Computed values

We ran r2SCAN+rVV10 on a free-standing (-101) film of 7 cation layers cut from monoclinic (P21/c) HfO2 (bare) (remark: not checked against measurements) and found that its mean nearest-neighbor cation–anion distance in cation layer 1 from the surface (two-face average) is 2.061 angstrom, its mean nearest-neighbor cation–anion distance in cation layer 2 from the surface (two-face average) is 2.123 angstrom, its mean nearest-neighbor cation–anion distance in cation layer 3 from the surface (two-face average) is 2.130 angstrom and its mean nearest-neighbor cation–anion distance in cation layer 4 from the surface (two-face average) is 2.127 angstrom.